First-principles data

Within DFT (LDA), the (110) surface of Cr₅V₃ (P4/mmm, No. 123) (4.0 Å thick layer) is found to have a density of states within about 0.2 eV of the Fermi level of 1.805 states/eV per atom.